Computed values

The vacancy–Si complex (V<sub>Ga</sub>–Si<sub>Ga</sub>) in monoclinic Ga<sub>2</sub>O<sub>3</sub> (charge -1, spin 1/2, on the Ga site with 4 O at a mean 1.84 Å and the Ga site with 4 O at a mean 1.84 Å, about Cs symmetry, nucleus: Ga with 6 O at 1.91 to 2.05 Å, 2.05 Å from the atom with the most spin, mean of 2 alike) was studied in PBEsol on HSE06 geometries (remark: this charge is never the stable one; the isotropic part lacks core polarization), where its isotropic ⁶⁹Ga hyperfine coupling a equals -70.8 MHz and its axial ⁶⁹Ga hyperfine coupling b (A∥ = a + 2b) equals 0.79 MHz.

A vacancy of Ga next to a vacancy of N in wurtzite GaN (P63mc) (charge -1, spin 1/2, about C1 symmetry, nucleus: Ga with 4 N at 1.85 to 1.98 Å, 3.87 Å from the atom with the most spin) was studied in HSE06 hybrid DFT (remark: the isotropic part lacks core polarization), where its isotropic ⁶⁹Ga hyperfine coupling a equals -6.84 MHz and its axial ⁶⁹Ga hyperfine coupling b (A∥ = a + 2b) equals 0.30 MHz.

Si on Ga's site next to a vacancy of Ga in InGaZnO4 (P2/m) (Ga and Zn ordered in rows, charge -1, spin 1/2, about C1 symmetry, nucleus: Ga with 5 O at 1.85 to 2.20 Å, 1.89 Å from the atom with the most spin) was studied in HSE06 hybrid DFT (remark: this charge is never the stable one; the isotropic part lacks core polarization), where its isotropic ⁶⁹Ga hyperfine coupling a equals -91.1 MHz and its axial ⁶⁹Ga hyperfine coupling b (A∥ = a + 2b) equals -0.85 MHz.